Computed values

At the DFT-PBE level, trigonal GaAlP2 in P3m1, #156 (uniaxial strain ε = +2% along [1-100]) shows an elastic strain energy of 3.293 meV atom⁻¹ and a stress along the uniaxial loading direction (positive for tension) of 2.515 GPa. At the MACE-MPA-0 (machine-learned potential) level, rhombohedral In2Al3P2As3 in R3m, #160 ((11-20)-plane biaxial strain: -1.5%) shows an elastic strain energy of 4.619 meV atom⁻¹ and a mean in-plane stress σ∥ (positive = tensile) of -2.035 GPa. At the DFT-PBEsol level, tetragonal Cs2AgScCl6 in P4/mmm, #123 ((001)-plane biaxial strain: +1.5%) shows an elastic strain energy of 2.721 meV atom⁻¹ and a mean in-plane stress σ∥ (positive = tensile) of 0.973 GPa. According to Stillinger-Weber (force field), a 2D sheet of Mo2SSe3 (uniaxial strain of -3% parallel to the shortest primitive vector) has an elastic strain energy of 8.956 meV atom⁻¹ and a 2D uniaxial stress σ (positive in tension) of -3.139 N/m.